Al-doped polar orthorhombic (Pca2_1) Hf0.5Zr0.5O2 with Al on 6.25% of cation sites, compensating vacancies on 1.56% and uncompensated vacancies on 1.56% of the O sites (zero stress, single Hf15Zr15Al2O62 SQS cell, homogeneous polarization switching with polar and spacer layers interchanged) was studied in r²SCAN (remark: not checked against measurements), where its E_reversed − E_initial (dopants fixed in place) equals 37.5 meV per formula unit and its spontaneous polarisation along c, taken as half the switched charge equals 46.8 μC cm⁻².
polar orthorhombic (Pca21) Hf0.5Zr0.5O2 with Y on 6.25% of the cation sites and Ta on 6.25% of the cation sites (stress-free, one quasi-random Hf14Zr14Y2Ta2O64 cell, uniform polarization reversal with the polar and spacer layers swapping roles) was studied in r²SCAN+rVV10 (remark: not checked against measurements), where its E_reversed − E_initial (dopants fixed in place) equals -2.4 meV per formula unit and its spontaneous polarisation along c, taken as half the switched charge equals 53.3 μC cm⁻².